Compound & Case & Theory & Remark & Result \\
\hline
the product complex of the gas-phase ligand exchange NbI5 + Zn(C2H5)2 → Nb(C2H5)I4 + Zn(C2H5)I & singlet & ωB97X-D3(BJ) & - & r(Nb–I) of the scissile bond 2.86 Å; Nb-I Mayer bond order (bond broken by the reaction) 0.80; r(Zn–C) of the scissile bond 4.37 Å; Zn-C Mayer bond order (bond broken by the reaction) 0.00; separation of the niobium and carbon atoms between which the reaction forms a bond 2.06 Å; MBO(Nb–C) for the bond formed during the reaction 1.21 \\
CH₃CH₂CH₂CH₃ adsorbate on Ru(101̄1) & - & detailed balance with unit sticking on r2SCAN+rVV10//rev-vdW-DF2 & the same calculation in rev-vdW-DF2 missed its lab check on binding energies & log10(kd/s⁻¹) for desorption at 200 °C 7.7; log10(kd/s⁻¹) for desorption at 300 °C 9.0; log10(kd/s⁻¹) for desorption at 400 °C 10.0 \\
free pair of neutral xenon and mercury atoms & state: lowest found, ratio: interaction energy / unscreened nuclear repulsion energy & scalar-relativistic r2SCAN & not checked against measurements & ratio of the interatomic potential to the unscreened nuclear Coulomb repulsion at 2.6 Å 5.72e-05; ratio of the interatomic potential to the unscreened nuclear Coulomb repulsion at 2.8 Å 3.32e-05; ratio of the interatomic potential to the unscreened nuclear Coulomb repulsion at 3 Å 1.84e-05; ratio of the interatomic potential to the unscreened nuclear Coulomb repulsion at 3.25 Å 7.85e-06; ratio of the interatomic potential to the unscreened nuclear Coulomb repulsion at 3.5 Å 2.51e-06; ratio of the interatomic potential to the unscreened nuclear Coulomb repulsion at 3.75 Å 4.18e-08 \\
non-crystalline InGaZnO₄ formed by cooling at 270 kelvin per picosecond & Zn atom (bonded to 3 O at 1.84 to 1.97 Å), quenched sample no. 3, free of defects & r2SCAN with semicore states & such values missed their lab check; a learned potential made the glass & C_Q(⁶⁷Zn) 48.9 MHz \\
ferroelectric Pca2_1 Hf₀.₅Zr₀.₅O₂(111) film sandwiched between Ru(0001) electrodes under short-circuit conditions & 6 cation planes thick, ordered alloy, hcp Ru strained to fit the film, abrupt single-domain model, polarization counted from cubic fluorite, with 1/2 O removed for each outermost cation at its top interface, polarized toward the top interface, at the interface that the polarization points away from & r2SCAN+rVV10 & not checked against measurements & interlayer spacing between the last cation layer of the film and the first electrode layer 2.87 Å; first-layer buckling of the electrode 0.15 Å; Bader charge per unit area of the electrode half nearer the interface 1.17 e/nm²; mean QTAIM charge of the outermost O atoms in the film -1.24 e; largest outward offset of the film's O from its terminal cation layer 0.96 Å \\
w-Al₀.₇₅Sc₀.₂₅N with 6.25% Zr and 2.08% compensating vacancies on the cation sublattice & zero external stress, random alloy modelled by one Al₃₂Sc₁₂Zr₃N₄₈ SQS, no domain walls & DFT-PBEsol & not checked against measurements & piezoelectric coefficient e33 2.91 C m⁻²; piezoelectric coefficient e31 -0.71 C m⁻²; piezoelectric coefficient e15 -0.22 C m⁻²; e31,f piezoelectric coefficient of a substrate-clamped film -2.60 C m⁻² \\
low-cristobalite SiO₂(101) with 4.9 single silanol groups per square nanometre & reaction O-Mo(NtBu)2(NMe2)* → O-MoH(NtBu)2* + MeN=CH2 (β-hydride elimination; following O-H* + Mo(NtBu)2(NMe2)2 → O-Mo(NtBu)2(NMe2)* + HNMe2; the grafted Mo is bonded to one O of the surface), cell cross-section 1.63 nm² parallel to the surface & rev-vdW-DF2//r2SCAN+rVV10 & not checked against measurements & net reaction energy to the desorbed, separated products 2.23 eV; reaction energy to separated products at the most favorable site found 2.03 eV; E_rxn, adsorbed final state, no desorption 1.64 eV; energy of desorption of the gaseous product 0.59 eV \\
Mo(110) surface with a 1/2 ML (2×1) oxygen overlayer in threefold sites & O atom (in C5MoO5; bonded to C; 3.6 Å above the adsorbate-free surface's top heavy atom; one of 2 alike) of reacted Mo(CO)6 (split into C5MoO5 (on Mo and O) and CO (on Mo)), surface concentration Γ = 0.89 nm⁻² & r2SCAN ΔSCF on r2SCAN+rVV10 geometries & its lab check passed, but had no case like this; other products may be lower & binding energy Eb of the oxygen 1s level with respect to the Fermi energy after calibration to one experimental line 532.72 eV \\